## 1T-HfS₂, phosphorus dopant on a sulfur site (P_S)
r2SCAN+rVV10 with HSE06 band edges results
ZPL of the conduction-band-to-defect transition (initial charge state 0): 1.23 eV
structural relaxation energy after a defect of charge 0 captures an electron: 0.49 eV
average phonon energy for electron capture in charge state 0: 25 meV
lower bound on the Huang–Rhys factor S for electron capture in charge state 0: 19.3
classical electron capture barrier ΔEb (initial charge 0): 0.28 eV
photoluminescence peak energy for radiative recombination of a conduction-band electron with the defect in charge state 0: 0.74 eV

## B₄MnVW₂(100) surface (Pmm2), WMnB₂ termination above VWB₂ and, on the other side, VWB₂ termination above WMnB₂
r²SCAN results
mean E_surf: 3.59 J/m2
average isotropic surface stress (positive = tensile): 2.8 N/m

## Cr₃NNb₃(111) surface (Fd-3m), 3 Cr termination above 3 Nb
r²SCAN results
work function: 4.2 eV

## CN₄Ti₅(011) surface (Immm), half a plane of Ti termination above N, Ti, N, Ti and C
r²SCAN results
half the trace of the surface stress tensor (tensile positive): 0.8 N/m

## cubic In₂O₃, tungsten–hydrogen defect pair (W_In–Hᵢ)
r²SCAN results
pair binding energy (> 0 is attractive) for (W_In-Hᵢ) (q = +4) from W_In (q = +3) + Hᵢ (q = +1): -0.91 eV

## IrO₆Sc₂(100) surface (P4₂/mnm), O termination above 2 O, from the bulk band edges
r²SCAN results
ionisation energy: 7.2 eV

## rhombohedral AlLaO₃, chromium dopant on an aluminum site (Cr_Al)
r2SCAN with HSE06 band edges results
number of unpaired electrons in the +3 charge state: 0.00
number of unpaired electrons in the +2 charge state: 1
number of unpaired electrons in the +1 charge state: 2
number of unpaired electrons in the 0 charge state: 3

## Cr₀.₅Mo₀.₅P₄ (C2/c), random alloy
r²SCAN results
enthalpy of formation: -0.3 eV atom⁻¹

## C₁₃H₁₄Cl₂N₂Pb(001) surface (P2₁/m), 2 H termination above 2 H and Cl, from the bulk band edges
HSE results
electron affinity χ: 2.0 eV

## GeAsTe3 (P21/m), (100) surface, ending in Te over As
r2SCAN+rVV10 results
change in distance of the outermost Te atoms from the slab midplane on relaxation: -0.18 Å

## In₂Se₃ (Cc), nitrogen dopant on a selenium site (N_Se), at (0.14, 0.27, 0.9), Wyckoff 4a
HSE results
remark: further charges may be stable
transition level ε(0/1−) measured from the VBM: 0.41 eV
transition level ε(0/1−) measured down from the CBM: 1.07 eV

## YAg2GaS4 (P1), Si on Ga's site, site 1a at 0.97 0.58 0.57
r2SCAN with HSE06 band edges results
emission FWHM at 300 K for hole capture in charge state -1: 0.45 eV

## I₃Rb (Pnma), oxygen dopant on an iodine site (O_I), 4c (0.34, 0.25, 0.35)
HSE results
remark: further charges may be stable
transition level ε(1+/1−) measured from the VBM: 1.15 eV
transition level ε(1+/1−) measured down from the CBM: 1.43 eV

## P2TeS6 (R3)
HSE results
calculated energy band gap of an isolated layer: 2.30 eV

## Zn₀.₅Mg₀.₅SiP₂ (I-42d), random alloy
r²SCAN results
mean nearest-neighbour Mg–P distance: 2.51 Å
mean nearest-neighbour Zn–P distance: 2.40 Å

## ilmenite-type CuO₃V (R-3), native oxygen interstitial (Oᵢ), in the growth limit that most favours this defect
r2SCAN with HSE06 band edges results
defect formation energy E^f for a mid-gap Fermi level: 3.42 eV

## Ba3In2O6 (I4/mmm), interstitial O
r2SCAN with HSE06 band edges results
remark: further charges may be stable
transition level ε(1−/2−) measured from the VBM: 0.75 eV
transition level ε(1−/2−) measured down from the CBM: 1.35 eV

## As₃PSn₂Zn₂ (C2), oxygen dopant on an arsenic site (O_As), 4c (0.25, 0.74, 0.78)
r2SCAN+rVV10 with HSE06 band edges results
remark: further charges may be stable
transition level ε(1+/1−) measured from the VBM: 0.44 eV
transition level ε(1+/1−) measured down from the CBM: 0.53 eV

## CuFeGe₂Mn(100) surface (Pmma), half a plane of FeGe₂ termination above MnCu
r²SCAN results
change in distance of the outermost Fe atoms from the slab midplane on relaxation: -0.16 Å
change in distance of the outermost Ge atoms from the slab midplane on relaxation: 0.00 Å

## fluorite CaF₂, sodium–oxygen defect pair (Na_Ca–O_F)
HSE results
remark: the host may rearrange around Na_Ca–O_F(0); the host may rearrange around O_F(+1)
pair binding energy (> 0 is attractive) for (Na_Ca-O_F) (q = 0) from Na_Ca (q = -1) + O_F (q = +1): 0.92 eV

## Sr2SnGeTe4 (P2/m), (10-1) surface, ending in SrGeTe2 over Te, from the bulk band edges
HSE results
electron affinity χ: 2.9 eV

## Sn₀.₇₅₆Ge₀.₂₄₄Te (Fm-3m), random alloy
r2SCAN+rVV10 results
remark: The cell didn't keep the structure that is given, since the atoms of one kind of site moved 0.12 Å together, so its values are those of a distorted form
cell volume per atom: 31 Å³ per atom

## Ba₂F₆OTi (Cc), hydrogen interstitial (Hᵢ)
r2SCAN with HSE06 band edges results
remark: further charges may be stable
number of unpaired electrons in the +1 charge state: 0.00
number of unpaired electrons in the 0 charge state: 1

## As₀.₅Ga₁.₅O₃ (C2/m), random alloy
r²SCAN results
remark: The cell didn't keep the structure that is given, since its atoms moved up to 1.1 Å from their sites, so its values are those of a distorted form
average Ga–O bond length: 1.97 Å
average As–O bond length: 2.16 Å